transition-state theory on HSE06-D3(BJ)//r2SCAN+rVV10 gives the reaction O-Y(C5H5)2* + H2O → O-Y(C5H5)(OH)* + CpH (co-reactant's ligand exchange; following O-H* + YCp3 → O-Y(C5H5)2* + CpH; the grafted Y is bonded to one O and one OH of the surface) on (101)-oriented alpha-cristobalite SiO2 with a silanol number of 4.9 OH/nm2 (all single silanols) (lateral cell size 1.63 nm²) (remark: r2SCAN+rVV10 missed its lab check on barriers; the products lie above the transition state) a log10 of the pseudo-first-order rate constant (s⁻¹) for reaction of a free site with the gas at 1 Torr and 300 °C of 2.0, a log10 of the pseudo-first-order rate constant (s⁻¹) for reaction of a free site with the gas at 1 Torr and 400 °C of 2.0, a lg(k/s⁻¹) for passage over the barrier from the adsorbed state at 100 °C of -1.4, a lg(k/s⁻¹) for passage over the barrier from the adsorbed state at 200 °C of 1.3, a lg(k/s⁻¹) for passage over the barrier from the adsorbed state at 300 °C of 3.0 and a lg(k/s⁻¹) for passage over the barrier from the adsorbed state at 400 °C of 4.2.
transition-state theory on HSE06-D3(BJ)//r2SCAN+rVV10 with a ωB97M-V cluster correction gives the reaction N-H* + GeH4 → N-GeH3* + H2 (first ligand exchange) on (0001) surface of β-Si3N4 covered with NH2 (6.0 nm⁻²) and NH (6.0 nm⁻²) (lateral cell size 1.50 nm²) (remark: r2SCAN+rVV10 missed its lab check on barriers) a log10 of the pseudo-first-order rate constant (s⁻¹) for reaction of a free site with the gas at 1 Torr and 100 °C of -20.5, a log10 of the pseudo-first-order rate constant (s⁻¹) for reaction of a free site with the gas at 1 Torr and 200 °C of -15.7, a log10 of the pseudo-first-order rate constant (s⁻¹) for reaction of a free site with the gas at 1 Torr and 300 °C of -12.6, a log10 of the pseudo-first-order rate constant (s⁻¹) for reaction of a free site with the gas at 1 Torr and 400 °C of -10.4, a lg(k/s⁻¹) for passage over the barrier from the adsorbed state at 100 °C of -14.2 and a lg(k/s⁻¹) for passage over the barrier from the adsorbed state at 200 °C of -8.8.